Computed values

We ran r²SCAN on the (101) surface plane of NdRhCu [No. 62] and found that its surface formation energy is 1.2 J/m2.
We ran r²SCANh on AgHg₂BSe₄ [No. 82] and found that its average volume per atom is 24 A^3/atom.